Computed values

Crystal & Space group & Theory & Remark & Result \\
\hline
La$_2$PtCu$_3$Ga$_4$ & P$\bar{4}$m2, No. 115 & DFT-r2SCAN & - & elastic constant (C11) 159 GPa; elastic constant (C12) 48.5 GPa; elastic constant (C13) 86.9 GPa; elastic constant (C33) 130 GPa; elastic constant (C44) 42.9 GPa; elastic constant (C66) 25.5 GPa \\
LuCuSn & P6$_3$/mmc, No. 194 & DFT-r2SCAN & metallic, and in good metals electrons carry most of the heat & bulk over shear modulus 1.77; longitudinal sound speed 3.94 km/s; transverse sound speed 2.24 km/s; mean sound speed 2.49 km/s; Debye temperature 271 K; minimum lattice thermal conductivity 0.63 W/(m K) \\
Sr$_7$Mn$_4$O$_{15}$ & P2$_1$/c, No. 14 & r2SCAN+U shifted to the HSE06 gap & - & refractive index at 589 nm (along b) 2.16; refractive index at 589 nm (at 35° from a) 2.17; refractive index at 589 nm (at 33° from c) 2.23 \\
RaGd2PdO5 & P4/mbm & DFT-r2SCAN & - & mean electron mass 3.20 m_e \\
Ta$_3$SeI$_3$Br$_4$ & P3m1, No. 156 & DFT-HSE06 & - & computed band gap 1.50 eV \\
Cs$_3$Rb$_2$CuSb$_2$ & R$\bar{3}$m, No. 166 & r2SCAN+rVV10 & - & electrons per atom (filled shells, Sb 5s) 1.8; band centre from the valence band top (filled shells, Sb 5s) -7.93 eV; electrons per atom (filled shells, Sb 5p) 4.7; band centre from the valence band top (filled shells, Sb 5p) -1.01 eV \\
Co$_2$ZnSi & Fm$\bar{3}$m, No. 225 & DFT-r2SCAN & - & states at the Fermi level 0.30 per eV per atom \\
BaMg$_2$Ga$_6$ & Immm, No. 71 & DFT-r2SCAN & - & field gradient Vzz (Ba) 5.55 ×10²¹ V/m²; field gradient's asymmetry (Ba) 0.16; quadrupole coupling size (Ba) 31.7 MHz; highest NQR line (Ba) 15.9 MHz; field gradient Vzz (Mg) -0.88 ×10²¹ V/m²; field gradient's asymmetry (Mg) 0.26 \\
La4Zn3Al & R-3m & DFT-r2SCAN & metallic, and in good metals electrons carry most of the heat & bulk over shear modulus 1.88; longitudinal sound speed 3.70 km/s; transverse sound speed 2.06 km/s; mean sound speed 2.29 km/s; Debye temperature 228 K; minimum lattice thermal conductivity 0.49 W/(m K) \\
CsRuS2 & C2/m & r2SCAN+rVV10 & - & electrons per atom (filled shells, Cs 5p) 6.0; band centre from the valence band top (filled shells, Cs 5p) -8.86 eV; electrons per atom (filled shells, Ru 4d) 6.9; band centre from the valence band top (filled shells, Ru 4d) -3.25 eV; electrons per atom (filled shells, S 3p) 4.6; band centre from the valence band top (filled shells, S 3p) -3.71 eV \\
BaCuP & Cmcm, No. 63 & r2SCAN+rVV10 & - & energy of formation -0.87 eV/atom \\
diopside (CaMgSi2O6) & C2/c & r2SCAN shifted to the HSE06 gap & - & onset of direct absorption at 1 per μm 7.15 eV; computed onset above band gap 0.14 eV; onset of direct absorption at 10 per μm 8.32 eV; direct absorption at 589 nm 0.00 per μm; efficiency of an ideal solar cell 0.5 μm thick by direct absorption 0.0 % \\
Cu$_3$SnP$_7$ & P2$_1$/m, No. 11 & DFT-HSE06 & - & computed band gap 1.15 eV \\
K$_3$LaNp$_2$Te$_6$ & C2/m, No. 12 & r2SCAN+rVV10 & - & electron mass (along b) 0.39 m_e; electron mass (at 8° from a) 0.57 m_e; electron mass (at 8° from the normal to the ab plane) 0.77 m_e \\
ScNiIr$_2$ & P4/mmm, No. 123 & DFT-r2SCAN & metallic, and in good metals electrons carry most of the heat & bulk over shear modulus 2.03; longitudinal sound speed 5.15 km/s; transverse sound speed 2.81 km/s; mean sound speed 3.14 km/s; Debye temperature 386 K; minimum lattice thermal conductivity 1.0 W/(m K) \\
Cs$_2$PaU$_3$O$_{12}$ & R$\bar{3}$m, No. 166 & DFT-r2SCAN & - & energy of formation -3.29 eV/atom \\